Simulation summary

Compound	Symmetry	Case	Method	Remark	Result
Si(100)-(2×1), with one OH and one H on each dimer, and every OH on the same side of the row, then modified (OH replaced by Cl: 3.4 per nm²)	-	recoil ejection of Cl from the surface, kick along the outward normal to the Cl atom, which has 1 Cl-Si bond to the surface and is outermost, 1.18 nm² cell at 0 K	r²SCAN	on a coarse k-mesh that may miss the band edges	calculated bandgap (E_g) of the slab model before recoil momentum is imparted 1.63 eV
MgO	Fm-3m	(211) surface, 15.4 Å slab, relaxed in the 1×1 cell, cut between atomic planes 0.86 Å apart, with Mg and O outermost on both sides	r²SCAN	on a k-mesh that may miss the band edges	calculated slab bandgap with surface states 1.26 eV
Si0.5Ge0.5(100)-(2×1):H surface (initially one H per dimer atom) with HF added at a coverage of 0.8 nm⁻²	-	recoil ejection of GeH2 from the surface, kick along the outward normal to the group GeH2 as a whole, which has 1 Ge-Si and 1 Ge-Ge bonds to the surface and whose Ge lies 1.38 Å below the highest atom, 1.22 nm² cell at 0 K	r²SCAN	on a coarse k-mesh that may miss the band edges	calculated bandgap (E_g) of the slab model before recoil momentum is imparted 1.77 eV
amorphous SiO2 with 4.1 Si-CH3 per nm²	-	recoil ejection of H from the surface, T = 0 K, cell area A = 1.45 nm², outward recoil ⊥ surface, outermost H bound to 1 surface C	r²SCAN	a learned potential made the glass; on a coarse k-mesh that may miss the band edges	calculated bandgap (E_g) of the slab model before recoil momentum is imparted 6.20 eV
β-Si3N4(0001) with 6.0 F and 6.0 NH per nm²	-	recoil ejection of H from the surface, PKA: H with 1 H–N bond to the surface, depth from topmost atom: 0.45 Å, direction: outward normal, cell: 1.50 nm², temperature: 0 K	r²SCAN	on a coarse k-mesh that may miss the band edges	calculated bandgap (E_g) of the slab model before recoil momentum is imparted 4.95 eV
silicon carbide (SiC)	P63mc	(0001) cleavage with H occupying interstitial sites on the fracture plane, 4H polytype, 24.4 H per nm² or 2 per primitive cell of the plane, neutral cell, cut between atomic planes 1.89 Å apart, with Si outermost on one side and C on the other, with H on the relaxed surface after cleaving	r²SCAN	may depend on the slab's thickness; on a k-mesh that may miss the band edges	calculated slab bandgap with surface states 2.61 eV